DFT results

Crystal, Symmetry, Case, Functional, Result
Ni5Ge3, C2/c, "(10-1) surface, no spin", r2SCAN, surface formation energy 1.6 J m⁻²
O'3-NaNiO2, C2/m, (10-1) surface, r2SCAN, E_vac − E_VBM 4.4 eV